Calculations on Pm-3m LaAlO3(110) on I-42d CuAlSe2(110) with r²SCAN+rVV10 yield a work of separation of 1.60 J/m^2, a shortest interatomic distance across the interface of 1.77 Å and an interface dipole (ID) of -1.87 eV.
With r²SCAN+rVV10, we obtain for Cu15Si4(100) deposited on HfRu(100) a work of separation of 3.92 J/m^2, a shortest interatomic distance across the interface of 2.35 Å and a contact potential across the interface of 0.71 eV.
With r2SCAN, we obtain for SiGe(110) contacted by dizirconium silicide an interface energy per unit area of 0.76 J/m^2.
Calculations on a vertical PtSeTe/tungsten sulfoselenide heterostructure of monolayers with r²SCAN+rVV10 with HSE06 band edges yield a CBO (PtSeTe relative to WSeS) of 0.215 eV.
Calculations on strontium titanate (110) deposited on tin telluride (110) with r²SCAN+rVV10 yield a work of separation of 0.45 J/m^2, a shortest interatomic distance across the interface of 2.21 Å and an interface dipole (ID) of -0.47 eV.
With r²SCAN+rVV10 with HSE06 band edges, we obtain for Pnma NiGe(001) on I41/a CaZnF4(001) (remark: this method failed a lab check: a barrier's change between two metals on one substrate) an n-type Schottky barrier of 1.61 eV and a p-type Schottky barrier of 6.21 eV.
Calculations on a-Ga0.9Be0.1O1.45 deposited on gallium nitride with dielectric-dependent PBE0 (remark: a learned potential made the glass) yield a calculated insulator bandgap Eg of 4.773 eV.
With r²SCAN+rVV10 with HSE06 band edges, we obtain for a copper dialuminide (211)/bismuth oxyfluoride (001) Schottky contact (remark: this method failed a lab check: a barrier's change between two metals on one substrate) a p-type Schottky barrier of 3.55 eV.
With r²SCAN+rVV10, we obtain for LaNi2(110) deposited on cubic lanthanum aluminate (110) a shortest interatomic distance across the interface of 1.98 Å and an interface dipole (ID) of -1.03 eV.
With r²SCAN with HSE06 band edges, we obtain for germanium(111) contacted by trinickel silicide an n-type Schottky barrier of 0.64 eV and a p-type Schottky barrier of 0.01 eV.
Calculations on crystalline RuZn/a-ZrO2, interfacial oxygen 2 nm⁻² with r²SCAN with HSE06 band edges (remark: a learned potential made the glass; doubtful) yield a p-type Schottky barrier of 3.279 eV.
Calculations on α-FeSi2 on InGaP2(001) with r2SCAN yield an interface energy per unit area of 1.68 J/m^2.
With r²SCAN+rVV10, we obtain for chromium(110) on top of magnesium silicon nitride (100) (β-NaFeO2 structure) an interfacial separation of 1.78 Å.
With r²SCAN+rVV10, we obtain for SiC2N4(110) deposited on ScPdSb(110) a work of separation of 0.49 J/m^2, a shortest interatomic distance across the interface of 2.23 Å and an interface dipole (ID) of 1.41 eV.
Calculations on barium tritelluride (100) deposited on Th2N2Te(103) with r²SCAN+rVV10 yield a work of separation of 0.56 J/m^2, a shortest interatomic distance across the interface of 2.09 Å and an interface dipole (ID) of 0.79 eV.
With r²SCAN+rVV10, we obtain for TaRuSb(110) deposited on La2TiO5(001) a work of separation of 2.06 J/m^2, a shortest interatomic distance across the interface of 1.83 Å and an interface dipole (ID) of 1.89 eV.